DFT results

## Ta₂TiMo₉ (Immm, orthorhombic)
r²SCAN results
E_form: -0.14 eV/atom